Calculated properties

We ran DFT-PBEsol on Ag3Br2Cl2 (space group P-1) and found that its density of states within about 0.4 eV of the Fermi level is 0.378 states/eV per atom. We ran r2SCAN+D4+SOC on BaAgGa3 (space group I4mm) and found that its density of states within about 0.4 eV of the Fermi level is 0.408 states/eV per atom.